DFT results

compound & symmetry & case & functional & remark & result \\
\hline
MgO & Fm-3m & B on Mg's site next to Ti on Mg's site, charge +2, spin 1/2, about C1 symmetry, nucleus: O with 5 Mg at 2.09 to 2.14 Å and 1 Ti at 2.15 Å, 2.15 Å from the atom with the most spin & DD-PBE0 on HSE06 geometries & - & ¹⁷O A_iso 0.95 MHz; anisotropic part b of the ¹⁷O hyperfine interaction (A∥ = a_iso + 2b) -2.43 MHz; ¹⁷O CQ -0.77 MHz; Voronoi spin population of the atom 0.017 electrons \\
α-Al2O3 & R-3c & Ga on Al's site next to a vacancy of Al, charge -2, spin 1/2, about C1 symmetry, nucleus: O with 4 Al at 1.86 to 2.04 Å, 2.48 Å from the atom with the most spin & PBEsol on HSE06 geometries & - & ¹⁷O A_iso -11.1 MHz; anisotropic part b of the ¹⁷O hyperfine interaction (A∥ = a_iso + 2b) -22.8 MHz; ¹⁷O CQ -1.01 MHz; Voronoi spin population of the atom 0.140 electrons \\
C-type Y2O3 & - & complex of an O vacancy and a substitutional Si impurity at the Y site, charge +2, spin 1/2, on the Y site with 6 O at a mean 2.28 Å, about C1 symmetry, nucleus: O with 4 Y at 2.19 to 2.34 Å, 2.19 Å from the atom with the most spin & DD-PBE0 on HSE06 geometries & - & ¹⁷O A_iso -19.9 MHz; anisotropic part b of the ¹⁷O hyperfine interaction (A∥ = a_iso + 2b) -4.65 MHz; Voronoi spin population of the atom 0.072 electrons \\
HfZrO4 & Pc, #7 & complex of a substitutional W impurity at the Hf site and a substitutional Al impurity at the Zr site, polar orthorhombic phase, Hf and Zr in alternate (001) planes, charge +2, spin 1/2, about C1 symmetry, nucleus: O with 1 Al at 1.93 Å, 1 Hf at 2.28 Å and 1 Zr at 2.53 Å, with the most spin & r2SCAN on HSE06 geometries & in a test radical the isotropic part was over 25% off the all-electron value & ¹⁷O A_iso -89.7 MHz; anisotropic part b of the ¹⁷O hyperfine interaction (A∥ = a_iso + 2b) -108 MHz \\
baddeleyite-type HfO2 & - & complex of a substitutional S impurity at the O site and a substitutional Lu impurity at the Hf site, charge 0, spin 1/2, on the O site with 3 Hf at a mean 2.08 Å, about C1 symmetry, nucleus: O with 2 Hf at 2.02 to 2.08 Å and 1 Lu at 2.17 Å, 3.06 Å from the atom with the most spin & hybrid DFT (HSE06) & this charge is never the stable one & ¹⁷O A_iso -6.06 MHz; anisotropic part b of the ¹⁷O hyperfine interaction (A∥ = a_iso + 2b) -3.11 MHz; ¹⁷O CQ -1.25 MHz; η 0.52; Voronoi spin population of the atom 0.021 electrons; atomic s spin population ρs (PAW sphere) 0.001 electrons \\
monoclinic Ga2O3 & - & substitutional Be impurity at the Ga site, charge +1, spin 1, on the Ga site with 4 O at a mean 1.84 Å, about C1 symmetry, nucleus: O with 1 Be at 1.79 Å and 2 Ga at 2.15 to 2.18 Å, with the most spin & PBEsol on HSE06 geometries & a lower, rearranged state exists & ¹⁷O A_iso -14.1 MHz; anisotropic part b of the ¹⁷O hyperfine interaction (A∥ = a_iso + 2b) -45.0 MHz; ¹⁷O CQ -7.88 MHz; Voronoi spin population of the atom 0.695 electrons \\
alpha-quartz SiO2 & P3_221, #154 & complex of a substitutional S impurity at the O site and a substitutional Ge impurity at the Si site, charge -1, spin 1/2, about C1 symmetry, nucleus: O with 2 Si at 1.60 to 1.62 Å, 4.24 Å from the atom with the most spin & PBEsol on HSE06 geometries & a lower, rearranged state exists & ¹⁷O A_iso -9.02 MHz; anisotropic part b of the ¹⁷O hyperfine interaction (A∥ = a_iso + 2b) -1.28 MHz; ¹⁷O CQ -4.74 MHz; Voronoi spin population of the atom 0.009 electrons \\
A-La2O3 & - & complex of a La vacancy and a substitutional Si impurity at the La site, charge -1, spin 1/2, about C1 symmetry, nucleus: O with 1 O at 2.40 Å and 4 La at 2.40 to 2.51 Å, 2.4 Å from the atom with the most spin & DD-PBE0 on HSE06 geometries & this charge is never the stable one & ¹⁷O A_iso -42.1 MHz; anisotropic part b of the ¹⁷O hyperfine interaction (A∥ = a_iso + 2b) -40.8 MHz; ¹⁷O CQ -4.20 MHz; Voronoi spin population of the atom 0.250 electrons \\
ZrSiO4 & I41/amd & N on O's site next to Y on Zr's site, charge 0, spin 1, about Cs symmetry, nucleus: O with 1 Si at 1.63 Å and 2 Zr at 2.15 to 2.30 Å, 2.6 Å from the atom with the most spin, mean of 2 alike & hybrid DFT (HSE06) & - & ¹⁷O A_iso -8.35 MHz; anisotropic part b of the ¹⁷O hyperfine interaction (A∥ = a_iso + 2b) -5.70 MHz; ¹⁷O CQ -2.46 MHz; η 0.73; Voronoi spin population of the atom 0.061 electrons; atomic s spin population ρs (PAW sphere) 0.002 electrons \\
hexagonal GeO2 & - & complex of a substitutional N impurity at the O site and a substitutional N impurity at the O site, charge -1, spin 1/2, about C1 symmetry, nucleus: O with 2 Ge at 1.74 to 1.76 Å, 2.88 Å from the atom with the most spin & PBEsol on HSE06 geometries & this charge is never the stable one & ¹⁷O A_iso -4.60 MHz; anisotropic part b of the ¹⁷O hyperfine interaction (A∥ = a_iso + 2b) -1.18 MHz; ¹⁷O CQ -7.15 MHz; Voronoi spin population of the atom 0.006 electrons \\
m-ZrO2 & - & complex of a substitutional Sc impurity at the Zr site and a substitutional La impurity at the Zr site, charge -1, spin 1/2, about C1 symmetry, nucleus: O with 3 Zr at 2.05 to 2.15 Å, 4.91 Å from the atom with the most spin & PBEsol on HSE06 geometries & this charge is never the stable one & ¹⁷O A_iso -2.12 MHz; anisotropic part b of the ¹⁷O hyperfine interaction (A∥ = a_iso + 2b) -3.97 MHz; ¹⁷O CQ -0.41 MHz; Voronoi spin population of the atom 0.025 electrons \\
hafnon (HfSiO4) & - & substitutional Sb impurity at the Hf site, charge 0, spin 1/2, about D2d symmetry, nucleus: O with 1 Si at 1.63 Å, 1 Sb at 2.15 Å and 1 Hf at 2.23 Å, 2.15 Å from the atom with the most spin, mean of 4 alike & hybrid DFT (HSE06) & this charge is never the stable one & ¹⁷O A_iso -88.1 MHz; anisotropic part b of the ¹⁷O hyperfine interaction (A∥ = a_iso + 2b) -13.8 MHz; Voronoi spin population of the atom 0.086 electrons; atomic s spin population ρs (PAW sphere) 0.010 electrons; p-projected spin magnetization within the atom's PAW sphere 0.069 electrons \\